We ran HSE06 on SrAuZn2Ga (space group I4mm) and found that its density of electronic states g(E) within roughly 0.2 eV on either side of the Fermi level is 0.428 states/eV per atom.